Computed values

Calculations on orthorhombic GeSn6C (Amm2) with r²SCAN yield a density of 5.837 g/cm³, a ⟨dNN⟩ of 2.500 Å, a lattice parameter a of 4.273 Å, a length of lattice vector b of 8.585 Å, a lattice parameter c of 12.36 Å and an average distance from the Sn site to the atoms in its nearest-neighbour shell of 2.658 Å.

Calculations on rhombohedral Li4MgP2 (R-3m) with r²SCAN yield a density of 1.428 g/cm³, a ⟨dNN⟩ of 2.468 Å, a lattice parameter a of 4.356 Å, a lattice parameter c of 24.20 Å and an average nearest-neighbor distance at the 2-coordinate Mg site of 2.371 Å.

With r²SCAN, we obtain for tetragonal Tl2NiSnTe4 (I-42m) a density of 7.014 g/cm³, a ⟨dNN⟩ of 2.862 Å, a lattice parameter a of 8.507 Å, a lattice parameter c of 7.175 Å and an average nearest-neighbor distance at the 4-coordinate Ni site of 2.592 Å.

Calculations on tetragonal AgZn5 (P4/mmm) with PBEsol yield a density of 8.306 g/cm³, a ⟨dNN⟩ of 2.697 Å, a lattice parameter a of 2.760 Å, a lattice parameter c of 11.41 Å and an average nearest-neighbor distance at the 12-coordinate Zn site of 2.727 Å.

Calculations on orthorhombic Sc4PSeS2 (Imma) (Imma ordered phase, 46% dissimilar pairs) with r²SCAN yield a density of 3.920 g/cm³, a ⟨dNN⟩ of 2.616 Å, a lattice parameter a of 7.506 Å, a length of lattice vector b of 7.513 Å and a lattice parameter c of 10.63 Å.

With r²SCAN, we obtain for orthorhombic BaSrIrO4 (Cmmm) a density of 7.760 g/cm³, a ⟨dNN⟩ of 2.173 Å, a lattice parameter a of 5.633 Å, a length of lattice vector b of 12.99 Å and a lattice parameter c of 5.627 Å.

With PBEsol, we obtain for orthorhombic WTiO4 (Pnna) a density of 8.421 g/cm³, a ⟨dNN⟩ of 1.954 Å, a lattice parameter a of 4.890 Å, a length of lattice vector b of 9.448 Å, a lattice parameter c of 5.049 Å and an average nearest-neighbor distance at the 4-coordinate Ti site of 1.948 Å.

Calculations on orthorhombic BaSr2MgTe4 (Cmmm) (P2/m ordered phase, 62% dissimilar pairs) with HSE06 yield a density of 4.904 g/cm³ and a ⟨dNN⟩ of 3.204 Å.